Computed values

When cubic perovskite potassium manganese chloride is calculated with r²SCAN+U+rVV10, the net magnetization is 0.0 μB/atom.
We ran r²SCAN+rVV10 on monoclinic PCl$_{4}$ (Cm, no. 8) and found that its atomic volume is 28 Å3/atom.
When monoclinic ScVCO$_{2}$ (P2$_{1}$/m, no. 11) is calculated with r²SCAN+rVV10, the net magnetization is 0.0 μB/atom.
We ran DFT (r2SCAN) on monoclinic NaHF(BF$_{4}$) (Cc, no. 9) and found that its net magnetization is 0.0 μB/atom.
When tetragonal Gd$_{2}$Cu$_{2}$As$_{3}$O (P4/nmm, no. 129) is calculated with r²SCAN+rVV10, the maximum magnetic moment on an individual atom is 7.04 μB, the μ$_{0M}$ is 0.00 T, the modulus of the electron spin polarization P(E$_{F}$) is 0.0 % and the energy of the lowest non-ferromagnetic order relative to the ferromagnetic state is -5 meV per magnetic atom.
When Sr2SiO4 (C2/m) is calculated with DFT-PBE, the atomic volume is 14 Å3/atom.
We ran r²SCAN+rVV10 on orthorhombic Cs$_{2}$CuAsSe$_{4}$ (Fddd, no. 70) and found that its net magnetization is 0.0 μB/atom.
When Rb2DyCuSe3 (R-3m, no. 166) is calculated with DFT (r2SCAN), the atomic volume is 29 Å3/atom.
We ran DFT (r2SCAN) on Li2HfV2O5 (C2/m) and found that its atomic volume is 10 Å3/atom.
When monoclinic NaTcO(PO$_{4}$) (C2/c, no. 15) is calculated with hybrid DFT (HSE06), the ΔE$_{f}$ is -2.1 eV/atom.
When orthorhombic BaHgTe$_{2}$ (Pmc2$_{1}$, no. 26) is calculated with r²SCAN+rVV10, the atomic volume is 37 Å3/atom.
When TaVBe4 (P-6m2) is calculated with DFT (r2SCAN), the theoretical density is 6.99 g/cc, the energy relative to competing phases is 12 meV per atom, the atomisation energy per atom is 4.87 eV/atom and the electronic DOS g(E$_{F}$) is 0.42 per eV per atom.
We ran DFT (r2SCAN) on tetragonal AuCdAl (P4/nmm, no. 129) and found that its ΔE$_{f}$ is -0.3 eV/atom.
When tetragonal copper cobalt germanium sulfide (Cu$_{2}$CoGeS$_{4}$) (I-42m, no. 121) is calculated with hybrid DFT (HSE06), the calculated direct band gap is 1.92 eV.
We ran r²SCAN+rVV10 on trigonal CsLuHf$_{2}$O$_{6}$ (P-31m, no. 162) and found that its net magnetization is 0.0 μB/atom.
We ran r²SCAN+U on tetragonal KCoO$_{2}$ (I-42d, no. 122) and found that its calculated direct band gap is 1.54 eV.